DFT results

an extra Mo atom in amorphous Hf41Si11N48, relaxed from the largest voids, mean over sites
functional: r²SCAN
remark: a learned potential made the glass
Q_B(Mo), relaxed site: 0.36 e
Bader volume of Mo at rest: 17.9 Å3
local magnetic moment of Mo in the relaxed position: 0.0 Bohr magnetons
distance from Mo to its nearest neighbor at rest: 2.16 Å

amorphous InGaZnO4 (cooled at 270 K/ps), 24 In atoms, defect-free, quenched sample 3
functional: r²SCAN
remark: not checked against measurements; a learned potential made the glass
initial-state σ(ΔE_B) of In 1s across atoms: 0.33 eV
minimum initial-state In 1s binding energy shift relative to the mean: -0.93 eV
largest upward shift of the In 1s core-level binding energy from its site-averaged value (initial-state model): 0.49 eV

(111)-oriented polar orthorhombic ZrO2 (space group Pca2_1) between short-circuited nitrogen-terminated WN(0001) electrodes, 6 cation planes thick, NiAs-type WN strained to fit the film, abrupt single-domain model, polarization counted from cubic fluorite
functional: r2SCAN+rVV10
remark: not checked against measurements; an electrode reconstructed
polarization along the film normal for the mid-film structure at zero electric field, with respect to cubic fluorite: 16.9 μC cm⁻²
D-field in the middle of the film: 13.9 μC cm⁻²
through-thickness strain in the middle of the film relative to bulk strained to the same in-plane lattice: 0.3 %

aqueous conversion of [Ni(C2H6O2)(H2O)4]²⁺ (octahedral, triplet, ligand bound by 2 alcohol OH, protonated at coordinated alcohol O ×2) to [Ni(C2H6O2)(H2O)5]²⁺ (octahedral, triplet, ligand bound by 1 alcohol OH, protonated at alcohol O and coordinated alcohol O), balanced by liquid water; ligand, in any protonation state: ethylene glycol
functional: LC-ωPBE-D3(BJ)/SMD//B3LYP-D4 with no outer waters
remark: not checked against measurements
standard Gibbs energy change at 25 °C: 14.6 kJ/mol

W (Im-3m, #229), substitutional Co on the W site at the 1/2⟨111⟩ edge dislocation, Burgers vector 1/2⟨111⟩, line along ⟨112⟩, glide plane (110), one defect per 7.7 Å of line
functional: RPBE on PBEsol geometries
remark: the same calculation in r2SCAN missed its lab check
E_b to the dislocation, positive if attractive: 1.56 eV

Rh (Fm-3m), free-standing 0.96 nm diameter [110] nanowire, 14 atoms per repeat
functional: RPBE on rescaled r2SCAN geometries
remark: this method missed its lab check on elements' work functions
work function: 4.63 eV

a-SiO2 slab with 4.1 surface OH per nm², reaction [C5H9O2]* + MoO2Cl2 → Cl* + [C5H9O2]MoO2Cl at a full inhibitor layer of pivalic acid (bound by tBuCOOH + OH* → C5H9O2* + H2O; 2.8 per nm²), 1.45 nm² cell, gas at 10 Pa
functional: transition-state theory on rev-vdW-DF2//r2SCAN+rVV10
remark: not checked against measurements; one patch of a glass that a learned potential made; the slab has a lower form; with estimated vibrations
common logarithm of the net per-site reaction rate in s⁻¹ at 250 °C, competition from other reactions ignored: -12.7
common logarithm of the net per-site reaction rate in s⁻¹ at 400 °C, competition from other reactions ignored: -10.0
common logarithm of the net per-site reaction rate in s⁻¹ at 550 °C, competition from other reactions ignored: -8.3

rutile-type TiO2(110) fluorinated to 5.2 terminal F and 5.2 bridging F per square nanometer, etch step *TiF2 + *O + HF(g) + HF(g) → *TiF2-F + *O-H + HF(g) (HF splitting its H-F bond over TiF2 and O, with a second HF as the proton's relay), at a site where one Ti atom starts bonded to O at 1.86, O at 1.90, O at 1.90, O at 2.02, F at 1.97, F at 1.97 Å, 1.15 nm² cell
functional: HSE06-D3(BJ)//r2SCAN+rVV10
remark: not checked against measurements; other bonds change too; sensitive to the slab's thickness; the surface is metastable, as it has a lower form
reaction energy ΔE = E(separated products) − E(separated reactants), best site found: -0.82 eV